1. Ba₂Pd₅In₄ [Fmmm], (0 1 0) surface plane, a half-occupied layer of Ba₂Pd termination above 2 In: DFT (r2SCAN) outer atoms move out from slab middle (Ba) -0.10 Å, outer atoms move out from slab middle (Pd) -0.15 Å
2. Ho₂O₂S [P3̄m1], (011̄1) surface plane, O termination above Ho, from the bulk band edges: hybrid DFT (HSE06) (remark: 4f levels left out) electron affinity 1.95 eV
3. BaTeS₃ [Pnma], (0 0 1) surface plane, S termination above Ba: r2SCAN+rVV10 calculated gap at face 2.12 eV
4. BP₀.₁₀₈As₀.₈₉₂ [F4̄3m], randomly substituted solid solution: DFT (r2SCAN) formation energy -0.14 eV/atom
5. Ba₈NiPdAu₂ [P2/m], (0 0 1) surface plane, a half-occupied layer of Ba termination above 2 Ba and NiPd and, on the other side, a half-occupied layer of Ba termination above 2 Au: DFT (r2SCAN) mean surface energy 0.49 J/m², mean tensile surface stress averaged over directions 0.2 N/m
6. PtSbS₄ [C2/m]: r2SCAN+rVV10 layer spacing in the crystal 5.67 Å, shortest contact between layers 3.54 Å
7. Ca₄In₂N [I4₁/amd], (1 0 1) surface plane, Ca termination above CaN, Ca and In: DFT (r2SCAN) outer atoms move out from slab middle (Ca) -0.16 Å
8. MgBeSn₂P₄ [I4̄], Sn monovacancy, 2d site at (0, 0.5, 0.75): r2SCAN with HSE06 band edges (remark: further charges may be stable) transition level above valence band (+2/+1) 0.15 eV, transition level below conduction band (+2/+1) 1.73 eV, transition level above valence band (+1/0) 0.23 eV, transition level below conduction band (+1/0) 1.65 eV